HSE run on K7NaSn8O12 [R3, #146] finished: calculated electronic band gap Eg with SOC included = 1.80 eV, D_calc = 4.10 g/cm3, E_hull (compound itself excluded from the hull) = 20 meV per atom
HSE06+D3 run on (NO2)7Pd(NO)(PF6)8 [Pm] finished: calculated electronic band gap Eg with SOC included = 3.05 eV, D_calc = 2.68 g/cm3, E_hull (compound itself excluded from the hull) = 29 meV per atom
HSE run on Ba7YF17 [F-43m, #216] finished: calculated electronic band gap Eg with SOC included = 8.22 eV
r2SCANh run on In14Ga13As2P27 [R3, #146] finished: calculated electronic band gap Eg with SOC included = 1.20 eV, D_calc = 4.50 g/cm3, E_hull (compound itself excluded from the hull) = 69 meV per atom
HSE run on Na3AuGa4Si8O24 [P2, #3] finished: calculated electronic band gap Eg with SOC included = 3.65 eV
HSE run on Cr22ReO68(PO4) [Pm] finished: calculated electronic band gap Eg with SOC included = 1.02 eV
r2SCANh run on BiNb7B8O32 [I-42m] finished: calculated electronic band gap Eg with SOC included = 3.29 eV, D_calc = 5.65 g/cm3, E_hull (compound itself excluded from the hull) = 32 meV per atom
r2SCANh run on Cu16ZnGa6TiB8S32 [P-4, #81] finished: calculated electronic band gap Eg with SOC included = 1.16 eV, D_calc = 4.24 g/cm3, E_hull (compound itself excluded from the hull) = 17 meV per atom